Computed values

crystal  space group  theory  remark  result
Ni2Ga  P6_3/mmc  r2SCAN  -  equilibrium crystal shape (ECS) elongation 1; flatness of the equilibrium crystal shape 1.09; proportion of the equilibrium particle surface occupied by the dominant facet type 42 %; average surface energy of the equilibrium crystal shape 1.85 J m⁻²; nanoparticle formation energy (size 5 nm) -0.136 eV/atom; particle sphericity from the Wulff construction 0.96
Ti5Cu3  P4/mmm  r2SCAN+rVV10  -  equilibrium crystal shape (ECS) elongation 1; average surface energy of the equilibrium crystal shape 2.27 J m⁻²
Hf3SiN  Cmcm  r2SCAN  -  equilibrium crystal shape (ECS) elongation 1.18; flatness of the equilibrium crystal shape 1.03; proportion of the equilibrium particle surface occupied by the dominant facet type 52.4 %; average surface energy of the equilibrium crystal shape 2.05 J m⁻²; nanoparticle formation energy (size 5 nm) -0.978 eV/atom; particle sphericity from the Wulff construction 0.91
Cs2AsP2  Fmmm  r2SCAN+rVV10  -  equilibrium crystal shape (ECS) elongation 1.228; flatness of the equilibrium crystal shape 1.06; average surface energy of the equilibrium crystal shape 0.22 J m⁻²; nanoparticle formation energy (size 5 nm) -0.528 eV/atom; particle sphericity from the Wulff construction 0.86
Sc3Se  Cmcm  r2SCAN+rVV10  -  equilibrium crystal shape (ECS) elongation 1.05; flatness of the equilibrium crystal shape 1.15; proportion of the equilibrium particle surface occupied by the dominant facet type 26 %; average surface energy of the equilibrium crystal shape 1.275 J m⁻²; nanoparticle formation energy (size 5 nm) -0.704 eV/atom; particle sphericity from the Wulff construction 0.95
Cr3MnAl2  P4mm  r2SCAN  -  equilibrium crystal shape (ECS) elongation 1.02; flatness of the equilibrium crystal shape 1; proportion of the equilibrium particle surface occupied by the dominant facet type 37 %; average surface energy of the equilibrium crystal shape 1.817 J m⁻²; nanoparticle formation energy (size 5 nm) 0.052 eV/atom; particle sphericity from the Wulff construction 0.93
PdAl4Si  R-3m  r2SCAN  -  equilibrium crystal shape (ECS) elongation 1.09; flatness of the equilibrium crystal shape 1; proportion of the equilibrium particle surface occupied by the dominant facet type 22 %; average surface energy of the equilibrium crystal shape 1.12 J m⁻²; nanoparticle formation energy (size 5 nm) -0.156 eV/atom; particle sphericity from the Wulff construction 0.96
FeSi3  P21/m  r2SCAN  -  equilibrium crystal shape (ECS) elongation 1.02; flatness of the equilibrium crystal shape 1.06; proportion of the equilibrium particle surface occupied by the dominant facet type 24 %; average surface energy of the equilibrium crystal shape 1.59 J m⁻²; nanoparticle formation energy (size 5 nm) 0.086 eV/atom; particle sphericity from the Wulff construction 0.94
Sc4C2I5  C2/m  r2SCAN+rVV10  -  equilibrium crystal shape (ECS) elongation 1.62; flatness of the equilibrium crystal shape 1.158; proportion of the equilibrium particle surface occupied by the dominant facet type 34 %; average surface energy of the equilibrium crystal shape 0.27 J m⁻²; nanoparticle formation energy (size 5 nm) -1.060 eV/atom; particle sphericity from the Wulff construction 0.84
Ge2SiO6  C2/c  r2SCAN  with most of the surface rearranged  equilibrium crystal shape (ECS) elongation 1.18; flatness of the equilibrium crystal shape 1.049; proportion of the equilibrium particle surface occupied by the dominant facet type 64 %; average surface energy of the equilibrium crystal shape 0.82 J m⁻²; nanoparticle formation energy (size 5 nm) -2.036 eV/atom; particle sphericity from the Wulff construction 0.84
Er4PdTe3  Cmmm  r2SCAN+rVV10  -  equilibrium crystal shape (ECS) elongation 1; flatness of the equilibrium crystal shape 1.02; proportion of the equilibrium particle surface occupied by the dominant facet type 56 %; average surface energy of the equilibrium crystal shape 0.80 J m⁻²; nanoparticle formation energy (size 5 nm) -1.154 eV/atom; particle sphericity from the Wulff construction 0.87
CaC2-type BaO2  -  r2SCAN  -  equilibrium crystal shape (ECS) elongation 1; flatness of the equilibrium crystal shape 1.43; proportion of the equilibrium particle surface occupied by the dominant facet type 58 %; average surface energy of the equilibrium crystal shape 0.43 J m⁻²; nanoparticle formation energy (size 5 nm) -2.020 eV/atom; particle sphericity from the Wulff construction 0.79
Pt5PbSi  P4/mmm  r2SCAN  -  equilibrium crystal shape (ECS) elongation 1; flatness of the equilibrium crystal shape 1.12; proportion of the equilibrium particle surface occupied by the dominant facet type 30 %; average surface energy of the equilibrium crystal shape 1.44 J m⁻²; nanoparticle formation energy (size 5 nm) -0.233 eV/atom; particle sphericity from the Wulff construction 0.97
Co4GaGe3  R3  r2SCAN  -  equilibrium crystal shape (ECS) elongation 1.004; flatness of the equilibrium crystal shape 1; average surface energy of the equilibrium crystal shape 1.41 J m⁻²; nanoparticle formation energy (size 5 nm) 0.051 eV/atom; particle sphericity from the Wulff construction 0.94
LaNi2AsN  Cmcm  r2SCAN  -  equilibrium crystal shape (ECS) elongation 1.1; flatness of the equilibrium crystal shape 1.028; proportion of the equilibrium particle surface occupied by the dominant facet type 67 %; average surface energy of the equilibrium crystal shape 1.00 J m⁻²; nanoparticle formation energy (size 5 nm) -0.712 eV/atom; particle sphericity from the Wulff construction 0.90
PrCoSi  P4/nmm  r2SCAN  -  equilibrium crystal shape (ECS) elongation 1; flatness of the equilibrium crystal shape 2.842; proportion of the equilibrium particle surface occupied by the dominant facet type 56 %; average surface energy of the equilibrium crystal shape 0.87 J m⁻²; nanoparticle formation energy (size 5 nm) -0.462 eV/atom; particle sphericity from the Wulff construction 0.76
ordered K0.5Na0.5W0.875Mo0.125O3  P4mm  r2SCAN+rVV10  -  equilibrium crystal shape (ECS) elongation 1; flatness of the equilibrium crystal shape 1.01; average surface energy of the equilibrium crystal shape 1.36 J m⁻²; nanoparticle formation energy (size 5 nm) -2.219 eV/atom; particle sphericity from the Wulff construction 0.918
Cu2HgSnTe4  I-42m  r2SCAN+rVV10  -  equilibrium crystal shape (ECS) elongation 1; flatness of the equilibrium crystal shape 1.094; proportion of the equilibrium particle surface occupied by the dominant facet type 31 %; average surface energy of the equilibrium crystal shape 0.46 J m⁻²; nanoparticle formation energy (size 5 nm) -0.058 eV/atom; particle sphericity from the Wulff construction 0.96
Ti2C  Fd-3m  r2SCAN  -  equilibrium crystal shape (ECS) elongation 1; flatness of the equilibrium crystal shape 1; proportion of the equilibrium particle surface occupied by the dominant facet type 69 %; average surface energy of the equilibrium crystal shape 2.19 J m⁻²; nanoparticle formation energy (size 5 nm) -0.504 eV/atom; particle sphericity from the Wulff construction 0.90
V5Te4  C2/m  r2SCAN+rVV10  -  equilibrium crystal shape (ECS) elongation 2.89; flatness of the equilibrium crystal shape 1.15; proportion of the equilibrium particle surface occupied by the dominant facet type 38 %; average surface energy of the equilibrium crystal shape 0.601 J m⁻²; nanoparticle formation energy (size 5 nm) -0.402 eV/atom; particle sphericity from the Wulff construction 0.76
Y2O2(O2)  C2/m  r2SCAN+rVV10  -  equilibrium crystal shape (ECS) elongation 1.11; flatness of the equilibrium crystal shape 1.03; proportion of the equilibrium particle surface occupied by the dominant facet type 55 %; average surface energy of the equilibrium crystal shape 1.21 J m⁻²; nanoparticle formation energy (size 5 nm) -3.160 eV/atom; particle sphericity from the Wulff construction 0.849
Rh4Pt5  I4/mmm  r2SCAN  -  equilibrium crystal shape (ECS) elongation 1.01; flatness of the equilibrium crystal shape 1; average surface energy of the equilibrium crystal shape 1.98 J m⁻²; nanoparticle formation energy (size 5 nm) 0.210 eV/atom; particle sphericity from the Wulff construction 0.93
Ca2RuO4  Pbca  r2SCAN  -  equilibrium crystal shape (ECS) elongation 1.02; flatness of the equilibrium crystal shape 1.25; proportion of the equilibrium particle surface occupied by the dominant facet type 40 %; average surface energy of the equilibrium crystal shape 1.058 J m⁻²; nanoparticle formation energy (size 5 nm) -2.265 eV/atom
Sr3Ru2O7  I4/mmm  r2SCAN  -  equilibrium crystal shape (ECS) elongation 1; flatness of the equilibrium crystal shape 1.36; proportion of the equilibrium particle surface occupied by the dominant facet type 39.6 %; average surface energy of the equilibrium crystal shape 0.98 J m⁻²; nanoparticle formation energy (size 5 nm) -2.117 eV/atom; particle sphericity from the Wulff construction 0.88